DFT results

one adsorbed Mo atom on a (111)-oriented Ir substrate compressed by 3% along both in-plane directions
functional: r2SCAN+rVV10
distance to the nearest Ir atom (at its lowest site): 2.35 Å
height above the clean surface's outermost atom (at its lowest site): 1.86 Å
Bader charge (at its lowest site): 0.83 e
magnitude of its Hirshfeld spin moment (at its lowest site): 0.00 μB
energy in the hcp hollow less that in the fcc hollow: -0.100 eV